According to r²SCAN, an O atom (bonded to 1 Ga and 3 Zn at 1.85 to 2.02 Å) in a-In–Ga–Zn–O with cation ratio In:Ga:Zn = 1:1:4 (non-defective cell, melt-quench realization 1) (remark: such values missed their lab check; a learned potential made the glass) has an electric quadrupole coupling constant C_Q of the O-17 nucleus of 2.90 MHz and a η (EFG) of 0.33. At the r2SCAN+rVV10 level, a surface O atom (bonded to Al, and to Si of the adsorbate; accepting an H bond from O; 0.4 Å below the adsorbate-free surface's top heavy atom) beside reacted SiMe3Cl (split into C3H9Si (on O) and Cl (with no bond to the surface)) on amorphous Al2O3 with 7.2 OH per nm² (coverage 0.90 per nm²) (remark: one small patch, and a learned potential made the glass; the surface is metastable, as it has a lower form; other products may be lower) shows a length of the O–Al bond of 1.72 Å, a d(O–Si_ads) of 1.64 Å and a d(H···A) of the H-bond accepted from O of 1.91 Å. At the r2SCAN-D4/SMD//B3LYP-D4 level, the aqueous oxidation of the Si-H bond of Si-H on the dimer of a nine-atom cage cut from Si(100) and capped with H (a cluster model of silicon) by H2O2 (3 extra explicit H2O, [etchant] = 1 M, multistep oxidation pathway) (remark: this method missed its lab check; the change with temperature is unreliable) shows a lg(k/s⁻¹) per bond from Eyring theory at 80 °C and c(etchant) = 1 mol/L of -2.7. According to r2SCAN+rVV10, Pca2₁ HfO2 with 6.25% Ca on cation sites, compensated by vacancies on 3.12% of O sites ((111)-oriented film at +2% biaxial strain, single Hf30Ca2O62 special quasirandom structure) has a theoretical density of 9.760 g/cm^3 and an effective polar vibrational mode frequency of 277 cm-1. According to PBE0-D3(BJ), the gas-phase reaction Ti(C5Me5)(NH2)3 → Ti(C5Me5)(NH2)2 + NH2 (remark: not checked against measurements) has a bond dissociation enthalpy at 298 K of 311.1 kJ mol⁻¹ and a reaction entropy ΔS_r (298 K, 1 bar) of 171 J/(mol K). At the scalar-relativistic PBE0 level, an isolated pair of neutral N and S atoms (lowest electronic state found, relative to the separate atoms) (remark: not checked against measurements) shows a potential energy of interaction with the atoms 0.8 Å apart of 66.86 eV, a potential energy of interaction with the atoms 0.9 Å apart of 34.77 eV, a potential energy of interaction with the atoms 1 Å apart of 15.92 eV, a potential energy of interaction with the atoms 1.1 Å apart of 5.232 eV, a potential energy of interaction with the atoms 1.2 Å apart of -0.563 eV and a potential energy of interaction with the atoms 1.3 Å apart of -3.464 eV. At the r2SCAN+rVV10 with PBEsol's Born charges and ε∞ level, rutile TiO2 ((110) film strained 50% of the way to the lattice of IrO2, space group Cmm2, the ideal rutile cell's axes a ≤ b, single domain at 0 K and fixed strain) (remark: this method missed its lab check; the cell is polar, so this may be a frozen ferroelectric's response; undoped rutile TiO2 comes out much too soft) shows a lowest principal static dielectric constant of 166, an intermediate principal static relative permittivity of 168 and a static relative permittivity ε_r (maximum principal value) of 197. At the r2SCAN+rVV10 level, a surface Mo atom (bonded to 10 Mo, and to C of the adsorbate; level with the adsorbate-free surface's top heavy atom) beside intact adsorbed CF3COOH on adsorbate-free Mo(110) (surface coverage 0.89 nm⁻²) shows a length of the shortest molybdenum–molybdenum bond of 2.66 Å, a longest Mo–Mo bond of 3.28 Å and a d(Mo–C_ads) of 2.21 Å. According to r2SCAN + T-matrix and Boltzmann transport, Fe substituting for Hf (FeHf) in monoclinic hafnium dioxide (P21/c, #14) (charge -1, 5 unpaired electrons, no free-carrier scattering, 1e20 defects/cm³, axes a < b < c) (remark: this method missed its lab check on dopants that give free carriers; the defect's scattering is probably a little low; leaves out scattering by the defect's spin or reorientation; the host's anharmonic force constants fit less well than usual) has a lattice contribution to the thermal conductivity parallel to a at room temperature of 11.7 W/(m·K), a κ_L along b at room temperature of 12.9 W/(m·K) and a lattice thermal conductivity perpendicular to the ab plane at room temperature of 10.1 W/(m·K). According to optB88-vdW//rev-vdW-DF2, the reaction CCN* → C2* + N* on Co/Si-terminated CoSi(100) (remark: the same calculation in rev-vdW-DF2 missed its lab check) has an activation barrier relative to the adsorbed reactant of 1.47 eV. At the harmonic transition-state theory on optB88-vdW//rev-vdW-DF2 level, the surface reaction NH(ads) → H(ads) + N(ads) on Ru(0001) (remark: the same calculation in rev-vdW-DF2 missed its lab check on barriers) shows a log10(k_f/s⁻¹) at 200 °C of 2.9, a log10(k_f/s⁻¹) at 300 °C of 4.7, a log10(k_f/s⁻¹) at 400 °C of 6.0 and a base-10 logarithm of the per-site reverse rate constant in s⁻¹ at 300 °C and unit coverages of 2.5. According to r2SCAN+rVV10, AlHMe2 adsorbed on bare NiSi(010), in the setting Pnma, whose b is the shortest axis (coverage 0.89 per nm², reacted: split into AlCH4 (on Ni and Si) and CH3 (on Si), 1 Al-C bond opened) (remark: not checked against measurements; the thin slab distorts; counts from the monomer, though the vapour can be largely dimers; the surface is metastable, as it has a lower form; other products may be lower) has an energy change on reactive adsorption of the gas-phase molecule (negative if exothermic) of -3.20 eV. According to ωB97M-V//ωB97X-D3(BJ), the gas-phase dissociation GeOCl⁻ → GeCl + O⁻ (remark: not checked against measurements) has a dissociation energy D_0 of 5.99 eV. At the r2SCAN+rVV10 on rev-vdW-DF2 geometries level, an ordered monolayer of the aminosilane C6H17NSi (O-H* + R-SiMe2(NMe2) → O-SiMe2R* + HNMe2, R = ethyl) on (0001)-oriented β-Si3N4 functionalized with OH (6.0 nm⁻²) and NH (6.0 nm⁻²) (surface density 2 molecules per nm², 1 in each cell) (remark: this kind of calculation missed its lab check; such changes were mostly too negative) shows a Φ_coated − Φ_uncoated (step in E_vac at zero band bending) of -1.12 eV. According to r2SCAN+rVV10//rev-vdW-DF2, CH2CHCH adsorbed on the Pt (111) facet (remark: the same calculation in rev-vdW-DF2 missed its lab check) has a ΔE_f [CH4(g)/H2(g) reference] of 2.31 eV. According to r2SCAN+rVV10, the band of the Si-O stretch of OH bonded to Si (mixed with the bend of OH bonded to Si; motion of the slab's own bonds; 4 modes per cell) at the reacting site before the step O-H* + Hf(MeCp)2Me(OMe) → O-Hf(MeCp)2(OMe)* + CH4 on α-cristobalite SiO2(101) surface with 4.9 single silanol groups per nm² (1.6 nm² per periodic cell) has a mean bond distance of the stretching bonds of 1.630 Å, a bond-projected interatomic force constant in Cartesian coordinates of 26.4 eV/Å² and an assigned motion's contribution to the vibrational band of 50 %.